{"formula": "Sr4Li4AlSn3", "sg": "P3m1", "xc": "SevenNet-l3i5 (machine-learned potential)", "cell volume per atom [A^3/atom]": 28.8}
{"formula": "LiMgPdHg", "sg": "F-43m", "case": "(110) slab, 9.2 Å film", "xc": "GGA-PBE", "specific surface energy [J/m²]": 0.83}